Calculated properties

Formula; Symmetry; Functional; Remark; top zone-centre optical mode [cm⁻¹]
Ba2TaWO6; Fm-3m, cubic; r2SCAN+U; without LO-TO splitting; 789
SrRu2P2; I4/mmm; DFT (r2SCAN); without LO-TO splitting; 387
AgCuSb2Se4; C2; r2SCAN+rVV10; without LO-TO splitting; 191
alpha-Cr2O3; -; PBEsol+U; without LO-TO splitting; 658
pyrochlore Nd2Ru2O7; -; DFT (r2SCAN); without LO-TO splitting; 639
Bi4Te5Se; C2/m, monoclinic; r2SCAN+rVV10; "has imaginary modes; without LO-TO splitting"; 148
In2SiO5; Pnnm, orthorhombic; DFT (r2SCAN); without LO-TO splitting; 995
NaSbCl2F4; P42/m, tetragonal; DFT (r2SCAN); without LO-TO splitting; 623
RbNdTe4; P4/nbm; r2SCAN+rVV10; without LO-TO splitting; 180
SrIn2As2; P63/mmc, hexagonal; r2SCAN+rVV10; without LO-TO splitting; 212
Y2Mo3O12; Pba2, orthorhombic; DFT (r2SCAN); without LO-TO splitting; 998
Mn2ZrWO8; Cmmm, orthorhombic; r2SCAN+U; without LO-TO splitting; 815
Zn2TeSe; I-42d; r2SCAN+rVV10; without LO-TO splitting; 215
LaCuTe2; P2/m; r2SCAN+rVV10; without LO-TO splitting; 162
InSb4F13; I-4, tetragonal; DFT (r2SCAN); without LO-TO splitting; 575
MgZnHfO4; Imma; DFT (r2SCAN); without LO-TO splitting; 686
Ca6Bi2AsP; P21/c; r2SCAN+rVV10; without LO-TO splitting; 306
KLiZnO2; C2/m, monoclinic; DFT (r2SCAN); without LO-TO splitting; 603
V3MoO6; R3, rhombohedral; r2SCAN+U; without LO-TO splitting; 655
Bi2MnF8; C2/m, monoclinic; r2SCAN+U; "has imaginary modes; without LO-TO splitting"; 429
Mg(ClO3)2·2H2O; P21/c, monoclinic; r2SCAN+rVV10; without LO-TO splitting; 3630
Ca2Mg(CO3)3; P31c, trigonal; DFT (r2SCAN); without LO-TO splitting; 1452
InCrSnF6; P3m1, trigonal; r2SCAN+U+rVV10; without LO-TO splitting; 542
SrZnNiF6; P-31c; r2SCAN+U; without LO-TO splitting; 477
purpurite (MnPO4); -; r2SCAN+U; without LO-TO splitting; 1111
Mg3HgTe4; P-43m; r2SCAN+rVV10; without LO-TO splitting; 270
In3AlP4; P-43m, cubic; DFT (r2SCAN); without LO-TO splitting; 394
Ag2CdSiSe2S2; Fmm2, orthorhombic; DFT (r2SCAN); without LO-TO splitting; 468
HoMoO4Cl; C2/m, monoclinic; DFT (r2SCAN); without LO-TO splitting; 971
CuBO2; I-42d; DFT (r2SCAN); without LO-TO splitting; 940
CaBe2Ge2-type LaNi2As2; -; DFT (r2SCAN); without LO-TO splitting; 247
Mn(N2H5)2(SO4)2; P-1; r2SCAN+U+rVV10; without LO-TO splitting; 3447